Simulation summary

| Compound | Space group | System | Theory | Remark | Result |
|---|---|---|---|---|---|
| tetragonal SrSc2In3 | P4/mmm, tetragonal | - | HSE06 hybrid DFT | - | density of states within about 0.4 eV of the Fermi level 0.513 states/eV per atom |
| rhombohedral Pd4In3 | R-3, rhombohedral | aluminum substitutional on indium (Al_In), 1 out of 12 | DFT (PBEsol) | - | density of states within about 0.4 eV of the Fermi level 0.372 states/eV per atom |
| monoclinic La3Pd4Ge4 | C2/m, monoclinic | silicon substitutional on germanium (Si_Ge) (5-fold site), 1 out of 12 | r2SCAN meta-GGA | - | density of states within about 0.4 eV of the Fermi level 0.611 states/eV per atom |
| rhombohedral Pd3AuBi2Sb6 | R-3, rhombohedral | lead substitutional on bismuth (Pb_Bi), 1 out of 8 | mBEEF | - | density of states within about 0.4 eV of the Fermi level 0.402 states/eV per atom |
| orthorhombic Ag2Cu3Al8 | Cmmm, orthorhombic | indium substitutional on silver (In_Ag), 1 out of 4 | r2SCAN meta-GGA | - | density of states within about 0.4 eV of the Fermi level 0.266 states/eV per atom |
| hexagonal MgRu6As4 | P-6m2, hexagonal | neutral missing ruthenium atom (v_Ru) (11-fold site), supercell size: 33 atoms | DFT (PBEsol) | - | density of states within about 0.4 eV of the Fermi level 0.694 states/eV per atom |
| orthorhombic ZrNb2P | Cmcm, orthorhombic | - | HSEsol | - | density of states within about 0.4 eV of the Fermi level 0.354 states/eV per atom |
| cubic Ti2Rh6B | Fm-3m, cubic | - | r2SCAN meta-GGA | - | density of states within about 0.4 eV of the Fermi level 0.528 states/eV per atom |
| W2Mo4C5Si | P3m1 | neutral W-on-Mo antisite (site 4 of 4), 48-atom cell | HSE12 | - | density of states within about 0.4 eV of the Fermi level 0.215 states/eV per atom |
| orthorhombic TaVSi | Pnma, orthorhombic | aluminum substitutional on silicon (Al_Si), 1 out of 8 | DFT (PBEsol) | - | density of states within about 0.4 eV of the Fermi level 0.427 states/eV per atom |
| tetragonal Ca2PdIn8 | P4/mmm, tetragonal | - | OFR2 | - | density of states within about 0.4 eV of the Fermi level 0.429 states/eV per atom |
| CaMg2La | Fm-3m | - | DFT (PBEsol) | - | density of states within about 0.4 eV of the Fermi level 0.939 states/eV per atom |
| monoclinic Hf3PTe3 | P21/m, monoclinic | neutral missing tellurium atom (v_Te) (3-fold site), supercell size: 28 atoms | HISS | - | density of states within about 0.4 eV of the Fermi level 0.305 states/eV per atom |
| hexagonal TiO | P-62m, hexagonal | cobalt substitutional on titanium (Co_Ti) (6-fold site), 1 out of 18 | r2SCAN+rVV10 | - | density of states within about 0.4 eV of the Fermi level 0.213 states/eV per atom; spin polarisation near the Fermi level -3.60 %; net spin moment of the cell 1.898 μB; largest spin moment on one atom 1.684 μB |
| tetragonal Fe3PtPdNi3 | P4mm, tetragonal | - | HISS | doubtful: the run may have ended in a false, metastable or unconverged electronic or spin state | density of states within about 0.4 eV of the Fermi level 0.244 states/eV per atom; spin polarisation near the Fermi level -39.30 %; largest spin moment on one atom 3.437 μB |
| tetragonal MnPd6Al | P4/mmm, tetragonal | neutral carbon interstitial defect (C_i), supercell size: 32 atoms | r2SCAN+rVV10 | - | density of states within about 0.4 eV of the Fermi level 0.654 states/eV per atom; spin polarisation near the Fermi level 1.11 %; net spin moment of the cell 17.37 μB; largest spin moment on one atom 4.217 μB |
| rhombohedral Zr6AlO | R-3, rhombohedral | - | DFT-LDA | - | density of states within about 0.4 eV of the Fermi level 0.951 states/eV per atom |
| trigonal HfTa5N6 | P-3m1, trigonal | phosphorus substitutional on nitrogen (P_N) (site 3 of 3), 1 out of 24 | HSE06 hybrid DFT | - | density of states within about 0.4 eV of the Fermi level 0.227 states/eV per atom |
| hexagonal MgTi4SnC2 | P-6m2, hexagonal | antimony substitutional on tin (Sb_Sn), 1 out of 4 | SCAN+rVV10 | - | density of states within about 0.4 eV of the Fermi level 0.534 states/eV per atom |
| monoclinic Ba3Au8Sn3 | C2/m, monoclinic | - | r2SCAN+SOC | - | density of states within about 0.4 eV of the Fermi level 0.400 states/eV per atom |
| triclinic Ag3Al5 | P1, triclinic | neutral missing aluminum atom (v_Al) (site 3 of 5), supercell size: 32 atoms | HSE06 hybrid DFT | doubtful | density of states within about 0.4 eV of the Fermi level 0.297 states/eV per atom |
| rhombohedral Co2Pt2Ni3 | R3m, rhombohedral | - | optB86b-vdW | - | density of states within about 0.4 eV of the Fermi level 1.250 states/eV per atom; spin polarisation near the Fermi level -62.26 %; largest spin moment on one atom 1.804 μB |
| tetragonal ScPd2Cu | P4/mmm, tetragonal | cadmium substitutional on palladium (Cd_Pd), 1 out of 16 | DFT (PBEsol) | - | density of states within about 0.4 eV of the Fermi level 0.498 states/eV per atom |
| Hf3Ti3Ge2Si | P31m | - | DFT (PBEsol) | - | density of states within about 0.4 eV of the Fermi level 0.632 states/eV per atom |